Q: What does optB88-vdW give for cubic BaSnO3?
A: The stiffness matrix element C33 is 266 GPa, the stiffness matrix element C44 is 94.4 GPa and the stiffness matrix element C66 is 94.4 GPa.

Q: What does BLYP give for orthorhombic GdAlO3?
A: The stiffness matrix element C33 is 340 GPa, the stiffness matrix element C44 is 126 GPa and the stiffness matrix element C66 is 142 GPa.

Measurements on Zr (P63/mmc) find a C33 of 164.8 GPa (hcp, single crystal, 298 K), a C44 of 33.4 GPa (hexagonal, single crystal, 298 K) and a C66 of 36 GPa (hexagonal, single crystal).
Q: What does BLYP give for hexagonal close-packed Zr?
A: The stiffness matrix element C33 is 148 GPa, the stiffness matrix element C44 is 22.3 GPa and the stiffness matrix element C66 is 36.9 GPa.

Task: estimate the rVV10 result for C15 ZrMo2.
Answer: stiffness matrix element C33 256 GPa, stiffness matrix element C44 65.6 GPa and stiffness matrix element C66 65.6 GPa